PBEsol gives orthorhombic Y-Ag-Au-Mg compound Y3AgAu2Mg3 (Amm2, no. 38) (remark: doubtful: the cell and its end members may not have kept one structure) an energy relative to the composition-weighted average of YAgMg and YAuMg in their P-62m forms of -0.748 meV atom⁻¹.